{"compound": "amorphous multicomponent oxide with In, Ga and Zn cations in a mole ratio of 2:3:1", "system": "O atom (bonded to 3 Ga; 3.57 Å from the defect) at an O vacancy (charge 0; the missing O was bonded to 2 In and 2 Ga; nearest metals In at 1.9 Å, Ga at 1.9 Å, Ga at 2.4 Å, In at 2.4 Å and In at 3.6 Å)", "method": "DFT (r2SCAN)", "remark": "such values missed their lab check; a learned potential made the glass", "C_Q (e²qQ/h) of ¹⁷O [MHz]": 4.36, "asymmetry parameter of the nuclear quadrupole interaction": 0.53}